First-principles data

compound; space group; method; result
Tl6SCl4; P4/mnc; r2SCAN+rVV10; "mean Bader basin volume (Tl) 29.2 Å³; mean Bader basin volume (S) 25.0 Å³; mean Bader basin volume (Cl) 29.1 Å³"
KAsSeS; Cc; r2SCAN+rVV10; "mean Bader charge (K) 0.82 e; mean Bader charge (As) 0.63 e; mean Bader charge (Se) -0.55 e; mean Bader charge (S) -0.91 e"
CaHfNbIr2; I-4m2; DFT (r2SCAN); "states at the Fermi level per eV per atom of its element (Ca 3d) 0.27; states at the Fermi level per eV per atom of its element (Hf 5d) 0.55; states at the Fermi level per eV per atom of its element (Nb 4d) 0.94; states at the Fermi level per eV per atom of its element (Ir 5d) 0.21"
La6Ni2Ru; P2_1/c; DFT (r2SCAN); resistivity times mean free path along worst axis 33.6 ×10⁻¹⁶ Ω m²
Tl2CuF4; I4/mmm; DFT (r2SCAN); formation energy -1.90 eV/atom
Hf2InB2; Cmmm; DFT (r2SCAN); "plasma frequency 4.38 eV; rms Fermi velocity 6.10 ×10⁵ m/s; resistivity times mean free path 16.9 ×10⁻¹⁶ Ω m²; lowest plasma frequency 4.13 eV; highest plasma frequency 4.79 eV; resistivity times mean free path along best axis 14.0 ×10⁻¹⁶ Ω m²"
LaIrAs2; R-3m; DFT (r2SCAN); "electrons per atom (filled shells, La 5d) 2.1; electrons per atom (filled shells, La 4f) 0.3; band centre from the valence band top (filled shells, La 4f) -2.05 eV; electrons per atom (filled shells, Ir 5d) 7.9; band centre from the valence band top (filled shells, Ir 5d) -3.48 eV; electrons per atom (filled shells, As 4s) 1.5"
FeB-type HfB; -; DFT (r2SCAN); "absorption of a small sphere in water (400 to 700 nm) 14 μm²/μm³; absorption of a small sphere in water (700 to 1350 nm) 8.4 μm²/μm³"
WFe5; P4/mmm; DFT (r2SCAN); "states at Fermi level with spin-orbit coupling 0.66 per eV per atom; cohesive energy with spin-orbit coupling 5.03 eV/atom"
MoFeSn; F-43m; DFT (r2SCAN); "electron density of states mass 0.39 m_e; effective density of conduction states at 300 K 6.1e+18 per cm³; distance to the next conduction band 1.06 eV; hole mass 1.0 m_e; hole density of states mass 5.1 m_e; effective density of valence states at 300 K 2.9e+20 per cm³"
Ti4ZnGaC2; P-6m2; DFT (r2SCAN); "mean Bader basin volume (Ti) 9.9 Å³; mean Bader basin volume (Zn) 21.7 Å³; mean Bader basin volume (Ga) 21.9 Å³; mean Bader basin volume (C) 13.0 Å³"
Sc2Ni2In; P4/mbm; DFT (r2SCAN); "wavelength (dip in reflectance) 490 nm; reflectance (dip in reflectance) 51 %"